According to PET-OMAD-S (machine-learned potential), CaMgInZn3 (No. 139) (remark: doubtful: the cell and its end members may not have kept one structure) has a mixing enthalpy with respect to P4/mmm CaMg2Zn3 and P4/mmm CaIn2Zn3 of -9.274 meV/atom.